Computed values

## CrFeO3 (R-3), neutral Cr_Fe, 40-atom cell, chemical potentials of the pure elements
DFT (PBE) results
formation energy: -1.52 eV

## BaZrO3 (P4/mmm), neutral Ba vacancy, under +1.5% of biaxial strain in the (001) plane, 30-atom cell, from the pure elements
SevenNet-0 (machine-learned potential) results
formation energy: 8.01 eV

## SnGe4STe4 (P1), neutral H_i, 30-atom cell, chemical potentials of the pure elements
DFT-LDA results
remark: doubtful: it includes the strain energy of another functional's geometry
formation energy: 0.76 eV

## Nb2SC MAX phase (P63/mmc), neutral C_S, 32-atom cell, chemical potentials of the pure elements
DFT (PBEsol) results
formation energy: 2.03 eV

## Au6Cu (R-3m), neutral V_Cu, 28-site supercell, μ_Cu at the Cu-rich limit
PET-MAD-S 1.6 (machine-learned potential) results
formation energy: 0.59 eV

## Ta2Se5 (Pbam), neutral V_Se (site 1 of 3), 28-site supercell, μ_Se at the Se-rich limit
PET-OMat-S (machine-learned potential) results
formation energy: 2.35 eV

## SiGe7 (Cm), neutral V_Ge (site 5 of 7), 32-site supercell, μ_Ge at the Ge-rich limit
DFT-LDA results
remark: doubtful: it includes the strain energy of another functional's geometry
formation energy: 2.56 eV

## In4Al3P5As2 (Cm), neutral V_As (next to 3 Al and 1 In), 42-atom cell, chemical potentials of the pure elements
DFT (PBE) results
remark: doubtful: it includes the strain energy of another functional's geometry
formation energy: 3.41 eV

## Mg5Cd2O7 (C2/m), neutral O vacancy (site 3 of 4), 42-atom cell, from the pure elements
MACE-MPA-0 (machine-learned potential) results
formation energy: 5.87 eV

## SiGe5N8 (Cc), neutral V_Ge (site 3 of 5), 28-atom cell, chemical potentials of the pure elements
PBE+D2 results
remark: doubtful: it includes the strain energy of another functional's geometry
formation energy: 9.13 eV

## galena (PbS) (Fm-3m), neutral S_i, 32-site supercell, μ_S at the S-rich limit
DFT (PBEsol) results
formation energy: 1.86 eV

## GeC3 (P-4m2), neutral V_C (next to 2 C), 32-site supercell, μ_C at the C-rich limit
DFT (r2SCAN) results
remark: doubtful: it includes the strain energy of another functional's geometry
formation energy: -0.46 eV

## W2MoS4Se2 (P3m1), neutral Mo_W (site 1 of 2), 36-atom cell, chemical potentials of the pure elements
r2SCAN+rVV10 results
remark: doubtful: it includes the strain energy of another functional's geometry
formation energy: -0.37 eV

## stannite-type Cu2HgSiTe4, neutral Cu_Hg, 32-atom cell, chemical potentials of the pure elements
AM05 results
remark: doubtful: it includes the strain energy of another functional's geometry
formation energy: 0.89 eV

## LiRuZn2 (Fm-3m), neutral Ru_Li, 32-atom cell, chemical potentials of the pure elements
DFT (r2SCAN) results
formation energy: 0.74 eV

## BiVP2Br2 (Pm), neutral Vac_Br (2-fold site), 24-atom cell, chemical potentials of the pure elements
SevenNet-0 (machine-learned potential) results
remark: doubtful: it includes the strain energy of another functional's geometry
formation energy: 1.29 eV

## Ge2Y2Te5 (P-3m1), neutral Y_i, 36-atom cell, chemical potentials of the pure elements
DFT-LDA results
remark: doubtful: it includes the strain energy of another functional's geometry
formation energy: -1.96 eV

## In3Ga2As5 (Cm), neutral V_In (site 2 of 3), 30-atom cell, chemical potentials of the pure elements
DFT (r2SCAN) results
formation energy: 3.44 eV

## HfZrN2 (I41/amd), neutral V_Zr, 32-atom cell, chemical potentials of the pure elements
PET-OMat-S (machine-learned potential) results
formation energy: 2.50 eV

## zinc-blende AlP (F-43m), neutral Al interstitial, 54-atom cell, Al-rich
DFT (r2SCAN) results
formation energy: 4.36 eV

## cobalt blue (CoAl2O4), neutral V_Co, 28-atom cell, chemical potentials of the pure elements
AM05 results
remark: doubtful: it includes the strain energy of another functional's geometry
formation energy: 1.68 eV

## BiSbTe3 (R3m), neutral V_Te (next to 3 Sb), 35-atom cell, chemical potentials of the pure elements
PBE+D3(BJ) results
remark: doubtful
formation energy: 1.60 eV

## ζ′-Au5Sn, neutral V_Au (next to 9 Au and 3 Sn), 24-site supercell, μ_Au at the Au-rich limit
PET-MAD-S 1.6 (machine-learned potential) results
formation energy: 0.20 eV

## BaSnF4, neutral V_Sn in a sheet, 24-atom cell, chemical potentials of the pure elements
MACE-MPA-0 (machine-learned potential) results
formation energy: 3.52 eV

## PtCuAl4 (I422), neutral Al-on-Pt antisite, 24-atom cell, from the pure elements
DFT (r2SCAN) results
formation energy: 2.56 eV

## Ga6PAs5 (P3m1), neutral As vacancy (site 5 of 5), 36-atom cell, from the pure elements
r2SCAN+D3(BJ) results
remark: doubtful: it includes the strain energy of another functional's geometry
formation energy: 3.75 eV

## Na2SeO4 (Fddd), neutral V_Se, 28-atom cell, chemical potentials of the pure elements
DFT (r2SCAN) results
formation energy: 10.59 eV

## FeAl2O4 spinel, neutral V_Al, 28-atom cell, chemical potentials of the pure elements
DFT (PBEsol) results
remark: doubtful
formation energy: 4.26 eV

## CuAl2-type CrSb2, neutral Sb_Cr, 24-site supercell, μ_Cr at the Cr-rich limit
SevenNet-l3i5 (machine-learned potential) results
formation energy: 1.02 eV

## AgAlTe2 (R-3m), neutral Te_Ag, 28-atom cell, chemical potentials of the pure elements
DFT (PBEsol) results
formation energy: 0.62 eV

## Sc3Al2N5 (C2/m), neutral N vacancy (site 1 of 3), 30-atom cell, from the pure elements
MACE-MPA-0+D3(BJ) (machine-learned potential) results
formation energy: 3.62 eV

## Au3Ag3Sn2 (P-6m2), neutral Au vacancy, 24-atom cell, from the pure elements
DFT (PBE) results
remark: doubtful: it includes the strain energy of another functional's geometry
formation energy: -0.26 eV